First-principles data

B2GP-PLYP-D3(BJ)//ωB97X-D3(BJ) gives the gas-phase dissociative electron attachment e⁻ + TiCp(NH2) → Ti(NH2) + Cp⁻ (remark: not checked against measurements) a thermochemical threshold energy at 0 K of 2.68 eV.